Simulation summary

## amorphous HfO2 surface at a coverage of 6.7 OH per nm², surface Hf atom (bonded to 6 O, and to I of the adsorbate; 3.1 Å below the adsorbate-free surface's top heavy atom) beside intact adsorbed TiI4, coverage 0.84 per nm²
PBEsol ΔSCF on r2SCAN+rVV10 geometries results
remark: its lab check passed, but had no case like this; one small patch, and a learned potential made the glass; less sure for a transition metal in a compound
Hf 4f7/2 CLS relative to the substrate component: 0.29 eV